First-principles data

GaP, Mg_Ga–Mg_Ga complex, charge -1, spin 1/2, about C2v symmetry, nucleus: P with 4 Ga at 2.35 to 2.37 Å, 3.76 Å from the atom with the most spin, mean of 4 alike; PBEsol on HSE06 geometries (remark: probably depends on the cell's size; the isotropic part lacks core polarization; in a test radical the isotropic part was over 25% off the all-electron value); ³¹P Fermi contact hyperfine constant: 5.46 MHz; axial hyperfine parameter b of phosphorus-31 (with A∥ = a + 2b): 8.75 MHz
amorphous In-Ga oxide (In:Ga = 2:1), Ga atom (bonded to 6 O; 3.72 Å from the defect) at an O vacancy holding one H (charge +1; as H on metal; the missing O was bonded to 4 In; nearest metals In at 2.2 Å, In at 2.2 Å, In at 2.4 Å, In at 2.6 Å and In at 3.6 Å); r2SCAN (remark: not checked against measurements; a learned potential made the glass; without the cell's charged background, about 0.2 eV higher per unit of positive charge; with the core hole its sign may differ); Ga 1s binding energy shift without final-state effects, relative to the Ga average in the defect-free film: -0.21 eV; initial-state contribution to the Ga 1s binding energy shift, referenced to the same atom with no defect present: 0.09 eV
amorphous HfO₂ surface at a coverage of 6.7 F atoms per nm², Cl atom (bonded to Hf, and to Hf of the surface) of intact adsorbed HfCl4, coverage 0.84 per nm²; HSE06 ΔSCF on r²SCAN+rVV10 geometries (remark: not checked against measurements; one small patch, and a learned potential made the glass; the surface is metastable, as it has a lower form; a bond of the surface opens); Cl 2p3/2 binding energy shift relative to Cl bonded to Hf in gas-phase HfCl₄: -1.91 eV
MgO, vanadium at the Mg position, in its lowest form at each charge; DD-r²SCAN (remark: not checked against measurements); V_rel (q = 0): 2.2 Å³
rutile GeO₂ (space group P4₂/mnm), Fe_Ge, net spin 2 μB at charge 0 and 3 μB at charge -1, in a metastable form at charge -1; DD-r²SCAN (remark: a lower electronic state was found); configuration-coordinate difference ΔQ between the q = 0 and q = -1 equilibrium geometries: 1.28 amu^½ Å; ΔR_max between charge states 0 and -1: 0.14 Å
step BH₃* → BH₂* + H* on hfac-precovered Rh(111) (1.3 hfac/nm²), 1.57 nm² cell, hfac: hexafluoroacetylacetonate; harmonic transition-state theory on rev-vdW-DF2 (remark: this method missed its lab check on clean surfaces' barriers); base-10 logarithm of the forward reaction rate constant in s⁻¹ at 200 °C: 12.7; base-10 logarithm of the forward reaction rate constant in s⁻¹ at 300 °C: 12.9; base-10 logarithm of the forward reaction rate constant in s⁻¹ at 400 °C: 13.1; log₁₀(k_−1/s⁻¹), reverse step, per site with θ = 1 for each reacting adsorbate, T = 300 °C: 11.6
hexagonal La2O3 (space group P-3m1), Y on La's site next to Zr on La's site, charge 0, spin 1/2, about Cs symmetry, nucleus: La with 7 O at 2.34 to 2.77 Å, 6.46 Å from the atom with the most spin, mean of 2 alike; HSE06 (remark: this charge is never the stable one; the isotropic part lacks core polarization); smallest-magnitude principal value of the HFC tensor A(¹³⁹La): 15.5 MHz; principal ¹³⁹La hyperfine coupling of second-largest magnitude: 16.2 MHz; principal ¹³⁹La hyperfine coupling of largest magnitude: 16.4 MHz
surface-bound CO on aluminum-terminated Ni₂Al₃(10-11); detailed balance with unit sticking on rev-vdW-DF2 (remark: this method missed its lab check on binding energies); log10(kd/s⁻¹) for desorption at 200 °C: 2.3; log10(kd/s⁻¹) for desorption at 300 °C: 4.8; log10(kd/s⁻¹) for desorption at 400 °C: 6.6
α-cristobalite SiO₂(101) surface with 4.9 single silanol groups per nm², C atom (in C2H6OSSb; bonded to 2 H, O and C) of the adsorbed product of the step O-Sb(OEt)2* + H2S → O-Sb(OEt)(SH)* + EtOH (earlier: Sb(OEt)3 binds at O-H and loses OEt as EtOH), coverage 0.61 per nm²; r²SCAN on r²SCAN+rVV10 geometries (remark: the product may have lower forms); ground-state Bader charge of C: 0.47 e
Al₂O₃ layer on the 4H-SiC(0001) surface, O vacancy (charge 0; 2.1 Å into the amorphous Al2O3 from the interface at the C face (000-1) of 4H-SiC; nearest its centre are Al at 1.5 Å, Al at 1.7 Å and O at 2.0 Å) in a stack; PBEsol on HSE06 geometries (remark: atoms' shifts narrowly missed their lab check; one small model of the interface); initial-state shift in the 2p binding energy of one aluminum atom caused by the defect centered 1.5 Å away: -0.17 eV; initial-state shift in the 2p binding energy of one aluminum atom caused by the defect centered 1.7 Å away: -0.04 eV; initial-state shift in the 1s binding energy of one oxygen atom caused by the defect centered 2.0 Å away: 1.15 eV; initial-state shift in the 2p binding energy of one aluminum atom caused by the defect centered 2.1 Å away: 0.50 eV; initial-state shift in the 1s binding energy of one oxygen atom caused by the defect centered 2.3 Å away: 0.15 eV; initial-state shift in the 1s binding energy of one oxygen atom caused by the defect centered 2.5 Å away: 0.14 eV
transition state for conversion of RhF₆ and CH₃SH into Rh(CH₃S)F₅ and HF by homogeneous vapor-phase protonolysis, quartet path, step 2 of 2; ωB97X-D3(BJ); spin density summed over the first reactant's atoms: 1.54
α-AlF3(01-12) at its sixfold site, reaction Al* + 3 F* + 3 Sn(acac)2(g) → Al vacancy + Al(acac)3(g) + 3 SnF(acac)(g) at a top Al atom (originally bonded to 6 F), 1.92 nm² cell; ωB97M-V//r²SCAN+rVV10 (remark: r2SCAN+rVV10 missed its lab check on which materials etch); energy change of the overall reaction per etched atom: 3.74 eV
amorphous In-Ga-Zn-O (In:Ga:Zn = 2:3:1), Zn atom (bonded to 5 O; 2.75 Å from the defect) at interstitial H (charge +1; as a hydroxyl; nearest metals Ga at 2.6 Å, Ga at 2.6 Å, In at 2.7 Å, Zn at 2.8 Å and Ga at 2.8 Å); r2SCAN (remark: not checked against measurements; a learned potential made the glass; includes a lasting rearrangement of the glass; without the cell's charged background, about 0.2 eV higher per unit of positive charge; with the core hole its sign may differ); Zn 1s binding energy shift without final-state effects, relative to the Zn average in the defect-free film: 0.12 eV; initial-state contribution to the Zn 1s binding energy shift, referenced to the same atom with no defect present: 0.30 eV
β-Ga2O3 (space group C2/m), interstitial H next to interstitial O, net spin 1 μB at charge 0 and 0 μB at charge -1, in a metastable form at charge -1; HSE06 (remark: one charge is never the lowest (negative U); such barriers missed their lab check, and real ones can be far lower); ΔEb for electron capture, q = 0 (classical, from potential energy curves along the configuration coordinate): 0.02 eV; Marcus barrier for conduction-band electron capture by the 0 charge state: 0.00 eV
amorphous indium-gallium oxide (1:2 In:Ga), O atom (bonded to 1 In and 2 Ga at 1.83 to 2.12 Å), defect-free, quenched sample 5; r2SCAN (remark: such values missed their lab check; a learned potential made the glass); ¹⁷O QCC (C_Q): 4.33 MHz; quadrupole asymmetry parameter η: 0.44
intragranular diffusion of Cl in bulk Ru; r2SCAN (remark: this method missed its lab check); energy difference between substitutional Cl and the most stable state of Cl there: 0.00 eV; energy of the Cl_Ru–V_Ru pair relative to the most stable Cl state there: 1.20 eV; energy difference between the Cl interstitial or interstitialcy and the most stable state of Cl there: 3.12 eV
Si(100)-p(2×2) (clean, buckled dimers), O atom (in ClMoO2; bonded to Mo, and to Si of the surface; one of 2 alike) of reacted MoO2Cl2 (split into ClMoO2 (on Si) and Cl (on Si)), coverage 0.85 per nm²; r²SCAN+rVV10 (remark: other products may be lower); bond distance R(O–Mo): 1.92 Å; bond length between adsorbate O and surface Si: 1.68 Å; z coordinate relative to the highest non-hydrogen atom of the slab without adsorbate: 1.3 Å
isolated Hf adatom at a close-packed step edge of W(110); transition-state theory on r²SCAN+rVV10 (remark: this method missed its lab check on barriers; the program warned about an electronic state; the slab's magnetism may be an artefact); single-path rate of terrace migration by hopping at 25 °C: 1000 s⁻¹; single-path rate of terrace migration by hopping at 100 °C: 69000 s⁻¹; single-path rate of terrace migration by hopping at 250 °C: 8.6e+06 s⁻¹; single-path rate of terrace migration by hopping at 400 °C: 1.2e+08 s⁻¹
amorphous Y₂O₃ network, one triplet O2 molecule, at one cell's bottleneck, centred 1.78 Å from the nearest atom of the undisturbed glass, closest contact O to O 2.12 Å; r²SCAN on r²SCAN+rVV10 geometries (remark: not checked against measurements; a learned potential made the glass; bonds of the glass change; the search can miss sites where the gas takes an electron or reacts; for the intact gas, which may also react with the glass; the gas reacts beyond the saddle; the gas is partly an ion, which semilocal DFT favours; some of the gas's spin passes to the glass; a lower path may be missing; the top is approximate, as no saddle converged); permeation energy barrier ΔE_perm (top of the easiest pathway through the glass, with the free gas as zero): 3.25 eV
amorphous In-Ga-Zn-O (In:Ga:Zn = 4:1:1), O atom (bonded to 4 In; 3.10 Å from the defect) at an O vacancy holding one H (charge -1; as H on metal; the missing O was bonded to 3 In; nearest metals In at 2.0 Å, In at 2.1 Å, In at 2.3 Å, In at 3.1 Å and In at 3.3 Å); r2SCAN (remark: not checked against measurements; a learned potential made the glass; metals trap two of the electrons, and in HSE06 such forms are almost never as stable as charge +1; includes a lasting rearrangement of the glass; without the cell's charged background, about 0.2 eV higher per unit of positive charge; with the core hole its sign may differ); O 1s binding energy shift without final-state effects, relative to the O average in the defect-free film: 0.16 eV; initial-state contribution to the O 1s binding energy shift, referenced to the same atom with no defect present: 0.00 eV
gaseous Fe(OAc)3, name: tris(acetato)iron; G0W0@ωB97X-D3(BJ)//ωB97X-D3(BJ) (remark: not checked against measurements); vertical ionization energy from occupied level 1 (counted from the HOMO, degenerate levels as one): 10.4 eV; vertical ionization energy from occupied level 2 (counted from the HOMO, degenerate levels as one): 10.9 eV; vertical ionization energy from occupied level 3 (counted from the HOMO, degenerate levels as one): 11.3 eV; vertical ionization energy from occupied level 4 (counted from the HOMO, degenerate levels as one): 11.5 eV; vertical ionization energy from occupied level 5 (counted from the HOMO, degenerate levels as one): 11.7 eV; vertical ionization energy from occupied level 6 (counted from the HOMO, degenerate levels as one): 11.9 eV
substitutional N on an O site near the amorphous Al₂O₃/amorphous InGaZn₄O₇ interface, 0.0 Å into the amorphous Al2O3 from interface 1, at a site bonded to 2 Al + 2 Zn, Fermi level at the VBM of amorphous InGaZn4O7, against N2 molecules and O2 molecules; r2SCAN (remark: one site in one model; a lower electronic state wasn't relaxed; includes a wider rearrangement of the stack; not checked against measurements); formation energy, charge state +3: 3.83 eV
H₂SO₅-induced oxidation in water of the Si–Ge linkage in a Si(GeH₃)(OH)₂–GeH₃ cluster representing SiGe, 3 further explicit waters, etchant at 1 mol/L, its parts already together, multistep oxidation; ωB97M-V/C-PCM//B3LYP-D4 (remark: this method missed its lab check; the change with temperature is unreliable; ωB97M-V's barriers for Ge and SiGe are far above those from measured etch rates); log₁₀(k_TST/s⁻¹) per bond (80 °C, [preassociated etchant] = 1 M): -0.5; log₁₀(k_TST/s⁻¹) per bond (130 °C, [preassociated etchant] = 1 M): 0.0
Se-substituted N dangling bond (two Ga and one Al back-bond) near the interface of SiO₂ grown on the polar faces of Al₀.₂₅Ga₀.₇₅N, 1.1 Å into the Al0.25Ga0.75N from interface 2, the N face, (000-1), of Al0.25Ga0.75N against SiO2; HSE06 (remark: one site in one model); net spin polarization N↑ − N↓ in charge state +1: 1 Bohr magnetons; shortest bond length of the Se atom, to Al, charge state +1: 2.388 Å; IAO atomic charge of Se for the defect in charge state +1: 0.16 e; largest Hirshfeld-projected spin on any one atom, an Se atom, charge state +1: 0.40 Bohr magnetons
O/TiN(100) at a coverage of 11.2 atoms/nm² on the initially bare surface, recoil ejection of Ti from the surface, kick along the outward normal to the Ti atom, which has 1 Ti-N and 4 Ti-O bonds to the surface and lies 0.42 Å below the highest atom, 0.71 nm² cell at 0 K; r²SCAN+rVV10 on r²SCAN geometries (remark: not checked against measurements; the free atom's calculated spin isn't the real one's); energy to remove a neutral Ti atom to infinity without relaxation: 18.81 eV
Si-site vacancy in the interface region of SiO₂ on a 4H-SiC(1-100) substrate, 0.2 Å into the 4H-SiC from interface 2, at a site bonded to 3 C + 1 O; HSE06 (remark: one site in one model; a metastable level; a broken-symmetry spin state; this method missed its lab check); E_opt(-1 → -2) above EV of 4H-SiC: 2.64 eV; reorganisation energy released in charge state -2 after vertical charge transition from -1: 0.44 eV; E_opt(-2 → -1) above EV of 4H-SiC: 1.75 eV; reorganisation energy released in charge state -1 after vertical charge transition from -2: 0.44 eV; configuration-coordinate difference ΔQ between the -1 and -2 charge states: 2.7 amu^½ Å
amorphous Ga-Zn oxide (Ga:Zn = 5:1), O atom (neighbours Ga at 1.89 Å (which has 4 O), Ga at 1.91 Å (5 O), Ga at 2.05 Å (5 O); 2.55 Å from the defect) at an O vacancy (charge +2; the missing O was bonded to 3 Ga and 1 Zn; nearest metals Ga at 1.9 Å, Ga at 2.3 Å, Zn at 2.5 Å, Ga at 2.8 Å and Ga at 3.0 Å); r²SCAN with a full core hole (remark: such values missed their lab check; a learned potential made the glass; includes a lasting rearrangement of the glass); E_onset(with defect) − E_onset(without defect) for the same atom's O K-edge absorption: 0.09 eV; E_centroid(with defect) − E_centroid(without defect) for the same atom's O K-edge absorption: -0.24 eV
SiC (space group P6₃mc), C interstitial at the Si-core 90° basal Shockley partial dislocation, 4H polytype, Burgers vector 1/3⟨1-100⟩, line along ⟨11-20⟩, glide plane (0001), core structure: glide set, with the single-period reconstruction, one defect per 12.3 Å of line; HSE06 on r²SCAN geometries (remark: the same calculation in r2SCAN missed its lab check in Si; may include the metastable core's own relaxation); Eb to the dislocation (Eb > 0 attractive), EF − E_VBM = 0.76 eV: 3.58 eV; Eb to the dislocation (Eb > 0 attractive), EF − E_VBM = 2.61 eV: 4.69 eV
one Ru atom adsorbed on two Ag monolayers grown pseudomorphically on Pt(111); r²SCAN+rVV10 (remark: not checked against measurements; the slab's magnetism may be an artefact; the added element's arrangement is assumed); minimum activation energy for surface diffusion by hopping: 0.023 eV
amorphous In-Ga-Zn oxide (In:Ga:Zn = 5:1:3), O atom (bonded to 1 In, 1 Ga and 2 Zn; 3.16 Å from the defect) at an O vacancy holding one H (charge -1; as H on metal; the missing O was bonded to 2 In and 2 Zn; nearest metals Zn at 1.7 Å, Zn at 2.0 Å, In at 2.3 Å, In at 2.4 Å and Ga at 3.5 Å); LAK on r²SCAN geometries (remark: such values missed their lab check; a learned potential made the glass; it may ionize in a larger cell; metals trap two of the electrons, and in HSE06 such forms are almost never as stable as charge +1); ¹⁷O QCC (C_Q): -3.33 MHz
Hf₀.₅Zr₀.₅O₂ (polar orthorhombic, No. 29) doped with Ge and Ce on 3.12% and 3.12% of the cation sites respectively, stress-free, one quasi-random Hf15Zr15GeCeO64 cell; PBEsol (remark: not checked against measurements); Hill average of the bulk modulus, KH: 205 GPa; isotropic aggregate shear modulus, (GV + GR)/2: 101 GPa
additional molybdenum atom in the amorphous Y₂Si₂O₇ matrix, charge +5, Fermi level at mid-gap, mean over cells' lowest sites; r2SCAN (remark: not checked against measurements; a learned potential made the glass); incorporation energy with respect to bulk Mo: 5.14 eV; solution energy with a gas-phase Mo atom as reference: -0.47 eV